Computed values

crystal, symmetry, theory, calculated DD-RSH-CAM minimum direct gap minus fundamental gap [eV]
barium chloride, I4_1/amd, DD-RSH-CAM with spin-orbit coupling, 0.00
magnesium sulfide, P4_2/mnm, DD-RSH-CAM, 0.00
magnesium selenide, P4_222, DD-RSH-CAM with spin-orbit coupling, 0.01
LBO (lithium triborate), -, DD-RSH-CAM, 0.00